With GGA-PBE, we obtain for Ti3SnS8 (space group P-3m1) a density of electronic states g(E) within roughly 0.4 eV on either side of the Fermi level of 0.202 states/eV per atom.

Calculations on the (100) face of BiCuOTe (space group P4/nmm) (4.0 Å slab) with MACE-MPA-0 (machine-learned potential) yield a surface energy of 0.21 J m-2.